a regular Si-O bond near the interface of SiO2 on the polar faces of Al0.25Ga0.75N, 1.6 Å into the amorphous SiO2 from interface 1, the metal face, (0001), of Al0.25Ga0.75N against SiO2, total charge 0, reaction: Si-O + H2O → Si-OH + H-O / r²SCAN+rVV10 (remark: one path at one site in one model; may include a change elsewhere in the stack; not checked against measurements) / IS energy referenced to the separated reactants, neutral site and gas-phase H₂O -1.46 eV / transition-state energy, ETS, with the bare neutral site and H₂O in the gas phase as the energy zero 0.35 eV / final-state energy on the reaction path, measured from the unreacted neutral site and isolated H₂O -2.68 eV
oxygen monovacancy in the near-interface region of nitrogen-incorporated SiO₂ on the 4H-SiC polar faces, 2.1 Å into the amorphous SiO2 from interface 1, the Si face, (0001), of 4H-SiC against nitrided SiO2, total charge 0, reaction: Si-Si + H2O → Si-OH + H-Si / r2SCAN meta-GGA (remark: one path at one site in one model; not checked against measurements) / IS energy referenced to the separated reactants, neutral site and gas-phase H₂O -0.52 eV / transition-state energy, ETS, with the bare neutral site and H₂O in the gas phase as the energy zero 0.23 eV / final-state energy on the reaction path, measured from the unreacted neutral site and isolated H₂O -2.41 eV
oxygen vacancy near the SiO₂/Ge(001) interface, 0.5 Å into the amorphous SiO2 from interface 1, total charge 0, reaction: Si-Ge + H2O → Si-OH + H-Ge / r²SCAN+rVV10 (remark: one path at one site in one model; may include a change elsewhere in the stack; not checked against measurements) / IS energy referenced to the separated reactants, neutral site and gas-phase H₂O -0.63 eV / final-state energy on the reaction path, measured from the unreacted neutral site and isolated H₂O -0.90 eV
near-interface V_O, amorphous SiO₂ on 1L MoS₂, 3.2 Å into the amorphous SiO2 from interface 1, total charge 0, reaction: Si-Si + H2O → Si-OH + H-Si / r²SCAN+rVV10 (remark: one path at one site in one model; an end point may not be fully relaxed; may include a change elsewhere in the stack; the reactants have a lower arrangement; not checked against measurements) / IS energy referenced to the separated reactants, neutral site and gas-phase H₂O -0.55 eV